First-principles data

formula; case; theory; remark; isotropic ¹³C hyperfine coupling constant [MHz]; ¹³C anisotropic hyperfine parameter b (A∥ = a + 2b) [MHz]; local spin population from Voronoi analysis [electrons]
4H-SiC; defect pair of fluorine replacing carbon and a missing silicon atom (F(C)–v(Si)), 4H polytype, charge +2, spin 3/2, on the hexagonal site of Si and the quasi-cubic site of C, about Cs symmetry, nucleus: C with 4 Si at 1.87 to 1.90 Å, 2.91 Å from the atom with the most spin, mean of 2 alike; PBEsol on HSE06 geometries; "a state with opposed spins is lower; not HSE06's ground state"; 5.65; 1.86; 0.053